DFT results

- α″-Fe<sub>8</sub>N, (101) slab, d<sub>slab</sub> = 4.1 Å: r2SCAN surface energy 2.50 J/m2
- YZr<sub>3</sub>C<sub>2</sub>S<sub>2</sub> (P3m1), (11-20) slab, d<sub>slab</sub> = 8.6 Å: PET-MAD-S 1.6 (machine-learned potential) surface energy 2.09 J/m2
- Rh<sub>4</sub>InSn<sub>6</sub> (I-42m), (100) slab, d<sub>slab</sub> = 10.3 Å: HISS (remark: doubtful: it includes the strain energy of another functional's geometry) surface energy 1.40 J/m2
- HgBi<sub>2</sub> (P-3m1), (10-11) slab, d<sub>slab</sub> = 9.4 Å: PET-MAD-S 1.6 (machine-learned potential) surface energy 0.32 J/m2
- SrReO<sub>3</sub> (C2/m), (100) slab, d<sub>slab</sub> = 12.3 Å: r2SCAN surface energy 0.53 J/m2
- LaNiAs<sub>2</sub> (P4/nmm), (100) slab, d<sub>slab</sub> = 5.9 Å: PET-OMat-S (machine-learned potential) surface energy 0.86 J/m2
- Sr<sub>2</sub>NiGe (R3m), (11-20) slab, d<sub>slab</sub> = 10.5 Å: MACE-MPA-0 (machine-learned potential) surface energy 0.58 J/m2
- Ba<sub>2</sub>InO<sub>3</sub>F (P4/nmm), (100) slab, d<sub>slab</sub> = 10.4 Å: MACE-MPA-0 (machine-learned potential) surface energy 0.68 J/m2
- TaNi5 (Cmmm), (100) surface, 3.6 Å film: PET-OMat-S (machine-learned potential) surface energy 2.38 J/m2
- Cs2OsCl5Br (I4mm), (100) surface, 7.3 Å film: r2SCAN (remark: doubtful: the reference from which the result counts may be unsound) surface energy 0.10 J/m2
- wurtzite AlAs (P6<sub>3</sub>mc), (11-20) slab, d<sub>slab</sub> = 18.0 Å: rSCAN (remark: doubtful: it includes the strain energy of another functional's geometry) surface energy 0.77 J/m2
- TlSbF6 (C2/m), (100) surface, 15.3 Å film: HSE12s (remark: doubtful: it includes the strain energy of another functional's geometry) surface energy 0.05 J/m2
- Ni<sub>5</sub>Al (Pmmn), (010) slab, d<sub>slab</sub> = 11.1 Å: TM (remark: doubtful: it includes the strain energy of another functional's geometry) surface energy 3.02 J/m2
- TiNb<sub>2</sub>Si<sub>6</sub> (C222), (001) slab, d<sub>slab</sub> = 13.1 Å: r2SCAN surface energy 2.36 J/m2
- Ca<sub>2</sub>PtO<sub>4</sub> (Pbam), (100) slab, d<sub>slab</sub> = 5.7 Å: HSE06 surface energy 1.92 J/m2
- Cs<sub>2</sub>NbSeCl<sub>5</sub> (I4mm), (100) slab, d<sub>slab</sub> = 14.6 Å: PET-OMAD-S+D3(BJ) (machine-learned potential) surface energy 0.27 J/m2
- Ti<sub>2</sub>GaC MAX phase, (11-20) slab, d<sub>slab</sub> = 7.6 Å: HSE06 (remark: doubtful: it includes the strain energy of another functional's geometry) surface energy 2.65 J/m2
- RbMgSbBr<sub>6</sub> (P312), (11-20) slab, d<sub>slab</sub> = 10.6 Å: HSE06 surface energy 0.11 J/m2
- Ti<sub>3</sub>Pt<sub>5</sub> (P4/mmm), (110) slab, d<sub>slab</sub> = 4.7 Å: HSE06 (remark: doubtful: it includes the strain energy of another functional's geometry) surface energy 1.66 J/m2
- VCr (Fd-3m), (111) slab, d<sub>slab</sub> = 13.3 Å: MS-B86bl (remark: doubtful: it includes the strain energy of another functional's geometry) surface energy 3.32 J/m2
- TaMo3 (P4/nmm), (101) surface, 9.2 Å film: EAM (force field) surface energy 2.59 J/m2
- ZrRuFeSn (F-43m), (110) slab, d<sub>slab</sub> = 6.7 Å: r2SCAN surface energy 1.69 J/m2
- ZrTi<sub>3</sub>V<sub>2</sub>C<sub>6</sub> (C2/m), (110) slab, d<sub>slab</sub> = 8.7 Å: MACE-MPA-0 (machine-learned potential) surface energy 2.47 J/m2
- CaLa<sub>2</sub>Pt<sub>2</sub> (P4/mbm), (101) slab, d<sub>slab</sub> = 14.4 Å: PBEsol surface energy 1.09 J/m2
- VRh<sub>4</sub>Pt<sub>4</sub> (I4/mmm), (100) slab, d<sub>slab</sub> = 8.1 Å: PET-MAD-S 1.6 (machine-learned potential) surface energy 2.52 J/m2
- trigonal Ba1 O8 Ru1 V2(10-10) surface (P-3m1), thickness t = 9.5 Å: r2SCAN surface energy 1.36 J/m2
- HgAlSCl (P3m1), (11-20) slab, d<sub>slab</sub> = 5.4 Å: PBEsol surface energy 0.18 J/m2
- Co<sub>3</sub>Ni (P6<sub>3</sub>/mmc), (10-10) slab, d<sub>slab</sub> = 8.5 Å: HISS (remark: doubtful: it includes the strain energy of another functional's geometry) surface energy 0.66 J/m2
- Y<sub>2</sub>CrMoCSi<sub>2</sub> (Cm), (010) slab, d<sub>slab</sub> = 3.7 Å: r2SCAN surface energy 2.02 J/m2
- La2CuSi (R3m), (11-20) surface, 6.3 Å film: r2SCAN surface energy 1.00 J/m2
- Y3PdAl5 (P-62m), (10-10) surface, 6.0 Å film: MACE-MPA-0 (machine-learned potential) surface energy 1.28 J/m2
- Sr8Ca (I4/mmm), (001) surface, 5.9 Å film: HSE06 (remark: doubtful: it includes the strain energy of another functional's geometry) surface energy 0.34 J/m2